Computed values

compound  space group  functional  result
Cd$_{2}$Si$_{2}$P$_{3}$Bi  C2  DFT (PBEsol)  softest optical mode frequency at q = 0 (negative if unstable) 42.78 cm^-1
Li2LaAlO4  I-42m  optB88-vdW  B$_{0}$ 115 GPa